Calculated properties

crystal, case, functional, remark, "Eb (>0 bound) vs. interstitial H at 1.8 Å in a-Si3N4, EF at mid-gap of GaN [eV]", "H binding energy, EF at the bottom of the GaN conduction band, reference interstitial H 1.8 Å into amorphous Si3N4, positive when bound [eV]"
N dangling bond (two Si back-bonds) carrying added H in the interface region of Si3N4 on polar GaN, "interface 2 between GaN (N face, (000-1)) and amorphous Si3N4, 1.8 Å into the Si3N4", HSE06, one site in one model; a lower structure may be missing; not checked against measurements, 0.36, 0.36